First-principles data

Ga3≡N• dangling bond near the SiO2/polar Al0.25Ga0.75N interfaces, 0.9 Å into the Al0.25Ga0.75N from interface 2, the N face, (000-1), of Al0.25Ga0.75N against SiO2, total charge 0, reaction: N-H + H′2 → N-H′ + HH′; HISS (remark: one path at one site in one model; not checked against measurements); forward energy barrier 2.65 eV; E_TS − E_FS 2.65 eV; reaction energy (negative = exothermic) 0.00 eV
an O vacancy near the interface of amorphous ZrO2 on amorphous Al2O3, 5.4 Å into the amorphous ZrO2 from interface 1, total charge 0, reaction: the O vacancy + H2 → 2 H on its cations; r2SCAN+rVV10 (remark: one path at one site in one model; the start was held apart, and is no minimum; the H2 is bound to the site; a doubtful saddle; no saddle lies above both ends; the climb out of an intermediate well exceeds this barrier; more than one step, with one saddle converged; not checked against measurements); forward energy barrier 0.00 eV
regular Ge-O bond near the HfO2/Ge(001) interface, 0.0 Å into the Ge from interface 1, the upper (001) face of Ge against HfO2, total charge 0, reaction: Ge-O + H2 → Ge-H + H-O; RPBE (remark: one path at one site in one model; the bonds that change differ from those named; an end point may not be fully relaxed; not checked against measurements); forward energy barrier 1.57 eV; E_TS − E_FS 1.50 eV; reaction energy (negative = exothermic) 0.07 eV
O vacancy near the amorphous SiO2/β-Ga2O3(-201) interface, 6.1 Å into the β-Ga2O3 from interface 1, total charge +2, reaction: H in the O vacancy + H on a nearby anion → the vacancy + H2; DFT-r2SCAN (remark: one path at one site in one model; not checked against measurements); forward energy barrier 1.06 eV; E_TS − E_FS 0.48 eV; reaction energy (negative = exothermic) 0.58 eV
Ge_2O≡Ge dangling bond near the Ge(001)/Al2O3 interface, 0.9 Å into the Ge from interface 1, the upper (001) face of Ge against Al2O3, total charge 0, reaction: Ge• + HCl → Ge-Cl + H; DFT-HSE06 (remark: one path at one site in one model; the released atom ends up bonded, not free; not checked against measurements); forward energy barrier 0.23 eV; E_TS − E_FS 1.19 eV; reaction energy (negative = exothermic) -0.96 eV
an O vacancy near the interface of Al2O3 on 4H-SiC(0001), 3.4 Å into the amorphous Al2O3 from interface 1, the Si face, (0001), of 4H-SiC against Al2O3, total charge +1, reaction: H in the O vacancy → the vacancy + H on a nearby anion; DFT-r2SCAN (remark: one path at one site in one model; may include a change elsewhere in the stack; more than one step, with one saddle converged; not checked against measurements); forward energy barrier 2.95 eV
a Si dangling bond (backed by three O) near the interface of SiO2 on Si(001), 3.1 Å into the amorphous SiO2 from interface 1, total charge 0, reaction: Si-Cl + H2O → Si-OH + HCl; DFT-r2SCAN (remark: one path at one site in one model; the top is that of the reactants' approach, before the bond breaks; the reactants have a lower arrangement; not checked against measurements); forward energy barrier 0.31 eV
silicon dangling bond with one oxygen and two silicon neighbors close to the interface of a HfO2/SiO2 bilayer on Si(001) (model 2), 0.5 Å into the Si from interface 1, the upper (001) face of Si against SiO2, total charge 0, reaction: Si• + HCl → Si-Cl + H; RPBE (remark: one path at one site in one model; not checked against measurements); forward energy barrier 0.48 eV; E_TS − E_FS 0.29 eV; reaction energy (negative = exothermic) 0.19 eV